DFT results

At the r2SCAN meta-GGA level, InGaAl3P5 (space group Imm2) (-0.5% biaxial strain in the (001) plane) (remark: without LO-TO splitting) shows a highest phonon wavenumber at q = 0 (without LO–TO splitting) of 475 cm^-1.
At the DFT (PBEsol) level, Mg4RhAu (space group P4/mmm, tetragonal) shows a lowest ω_opt(Γ) (< 0 if imaginary) of 53.31 cm^-1.
At the HSE06 hybrid DFT level, L12 CrPt3 (space group Pm-3m) (+1.5% biaxial strain in the (001) plane, other dimensions held) shows a magnetization M of 0.7 Bohr magnetons per atom. Experiment gives unstrained CrPt3 (Cu3Au type, Pm-3m) a saturation moment per atom of 0.545 μB (0 K, ordered state).
According to optB88-vdW, YSeI (space group Pmmn, orthorhombic) (-3% biaxial strain in (001), no Poisson relaxation) has a total energy per atom referenced to zero strain of 20.61 meV per atom and an average in-plane normal stress (+ tensile, − compressive) of -3.365 GPa.